CaB<sub>2</sub>C<sub>2</sub> (P4/mbm) was studied in r2SCAN+rVV10, where its magnetization M equals 0.00 μ_B/atom. Within DFT (r2SCAN), SrInO<sub>2</sub>(NO<sub>2</sub>) (P1) is found to have a magnetization M of 0.00 μ_B/atom. Within r2SCAN+rVV10, Cu<sub>2</sub>SnTaTe<sub>5</sub> (P2) is found to have a magnetization M of 0.00 μ_B/atom. Within r2SCAN+rVV10, Y<sub>2</sub>IrSe<sub>5</sub> (P2<sub>1</sub>/m) is found to have a magnetization M of 0.00 μ_B/atom.